Simulation summary

At the HSE06 level, ScY₆GaN₈ (scandium yttrium gallium nitride) (P3m1, No. 156) shows a calculated band gap of 2.05 eV.